First-principles data

rhombohedral Fe3Rh4Zn (R-3m), (0001) face, terminated by Zn over Rh | r²SCAN | WF: 4.56 eV
AgAl3As2Te2 (P-4m2), As on Te's site | r2SCAN+rVV10 with HSE06 band edges | number of singly occupied orbitals in the 0 charge state: 1 | number of singly occupied orbitals in the -1 charge state: 0.00
YAB (YAB), Zr(Y) | r2SCAN with HSE06 band edges | FWHM at room temperature of the luminescence from hole capture by a centre of charge 0: 0.74 eV
hexagonal La2O3 (P-3m1), Al on La's site next to N on O's site | r²SCAN (remark: the host may rearrange around Al_La–N_O(+7); Al_La–N_O(+7) may not be converged; the host may rearrange around N_O(+7); N_O(+7) may not be converged) | binding energy of the complex (Al(La)^{0} + N(O)^{7+} -> (Al(La)-N(O))^{7+}, positive if bound): 1.92 eV
9R-barium metasilicate, K(Ba), 6c site (0, 0, 0.21), most favorable growth conditions for this defect | r2SCAN with HSE06 band edges (remark: further charges may be stable) | defect formation energy at the valence band maximum (q = +1): 1.98 eV | defect formation energy at the valence band maximum (q = 0): 1.05 eV | defect formation energy at the valence band maximum (q = -1): 1.96 eV
triclinic Tb6IrBr10 (P-1), (11-3) face, terminated by 4 Br (out of Tb4IrBr10) over Tb, Tb4IrBr6 (out of Tb4IrBr10) and Tb | r2SCAN+rVV10 | mean of the two principal surface stresses (tension positive): 0.0 N/m
tetragonal zirconium monosulfide (ZrS) (I4_1md), (101) face, terminated by half a plane of S over Zr and, on the other side, terminated by half a plane of S over S and Zr | r²SCAN | mean E_surf: 1.74 J m⁻² | average isotropic surface stress (positive = tensile): 1.5 N/m
trigonal Mg2Al2S5 (P-3m1), Vac(Al), at the allowed chemical potentials that minimize its formation energy | r2SCAN+rVV10 with HSE06 band edges (remark: further charges may be stable) | defect formation energy at the valence band maximum (q = +1): 1.15 eV | defect formation energy at the valence band maximum (q = 0): 1.95 eV | defect formation energy at the valence band maximum (q = -1): 2.80 eV | defect formation energy at the valence band maximum (q = -2): 4.29 eV | defect formation energy at the valence band maximum (q = -3): 5.70 eV
monoclinic CaAl2SiO6 (Cc), Si(Al), 4a position (0.3, 0.4, 0.97), optimal growth conditions for forming this defect | r2SCAN with HSE06 band edges | defect formation energy at the valence band maximum (q = +1): -4.67 eV | defect formation energy at the valence band maximum (q = -1): 6.74 eV
pinchite (Hg5O4Cl2), (130) face, terminated by Cl (out of Hg2Cl) over Cl, HgO2, 2 O, Hg, 2 Hg (out of Hg2Cl) and 2 Hg | r²SCAN | E_surf: 0.33 J m⁻²
orthorhombic Y3Ru (Pnma), (100) face, terminated by 2 Y over Ru | r²SCAN | E_surf: 1.18 J m⁻²
Ba3CaSb2O9 (C2/c), (001) surface, ending in half a plane of BaO over O and Sb | r²SCAN | energy of filled surface states above the top of the valence band: 0.81 eV | lowest empty surface level below the bottom of the conduction band: 0.54 eV | mean of the two principal surface stresses (tension positive): 0.0 N/m
tungstenite (tungsten disulfide) (P6_3/mmc), C(S)–O(S) complex | r²SCAN | binding energy of the complex (C(S)^{2-} + O(S)^{0} -> (C(S)-O(S))^{2-}, positive if bound): -0.06 eV
cubic ordered Mg0.75Zn0.25S (P-43m), Mg(i) | r2SCAN with HSE06 band edges (remark: further charges may be stable) | FWHM at room temperature of the luminescence from hole capture by a centre of charge 0: 0.62 eV
cubic magnesium orthosilicate (Mg2SiO4) (Fd-3m), Li(Mg) | r2SCAN with HSE06 band edges (remark: further charges may be stable) | PL FWHM (300 K, electron capture, initial charge 0): 0.82 eV
hexagonal NiSe (P63/mmc), (0001) surface, ending in half a plane of Se over Ni | r²SCAN | WF: 5.39 eV
tetragonal ScPd5S (P4/mmm), (100) face, terminated by half a plane of ScPd2 over Pd3S | r²SCAN | WF: 4.19 eV
orthorhombic magnesium telluromolybdate (MgMoTeO6) (P2_12_12), O(i) | r2SCAN+rVV10 with HSE06 band edges | number of singly occupied orbitals in the +2 charge state: 0.00 | number of singly occupied orbitals in the +1 charge state: 1 | number of singly occupied orbitals in the 0 charge state: 0.00 | number of singly occupied orbitals in the -2 charge state: 0.00
Cu12Sb3AsS16 (Amm2), (100) surface, ending in S over 2 Cu, S, CuSbS2 and Cu2S2 | r²SCAN | WF: 5.58 eV
Pb9O4Br10 (P4/n), (100) surface, ending in Pb over Br | r2SCAN+rVV10 | E_surf: 0.40 J m⁻²
ZrFe6Ge4 (R-3m), (10-11) surface, ending in half a plane of Zr over Fe | r²SCAN | WF: 3.94 eV
orthorhombic YCuS2 (Pnma), Cu(i), at the allowed chemical potentials that minimize its formation energy | r2SCAN with HSE06 band edges | defect formation energy at the valence band maximum (q = +1): -0.71 eV | defect formation energy at the valence band maximum (q = 0): 1.90 eV | defect formation energy at the valence band maximum (q = -1): 4.56 eV
orthorhombic Ba2BiInSe5 (Cmc2_1), Vac(In) | r2SCAN+rVV10 with HSE06 band edges (remark: further charges may be stable) | (3+/+) defect level above the top of the valence band: 0.23 eV | (3+/+) defect level below the bottom of the conduction band: 1.55 eV | (+/-) defect level above the top of the valence band: 0.75 eV | (+/-) defect level below the bottom of the conduction band: 1.03 eV | (-/3-) defect level above the top of the valence band: 1.07 eV | (-/3-) defect level below the bottom of the conduction band: 0.71 eV
GeSe2 (Fdd2), Br on Se's site, site 16b at 0.09 0.23 0.09 | HSE06 | (+/0) defect level above the top of the valence band: 1.45 eV | (+/0) defect level below the bottom of the conduction band: 1.04 eV | (0/-) defect level above the top of the valence band: 1.55 eV | (0/-) defect level below the bottom of the conduction band: 0.93 eV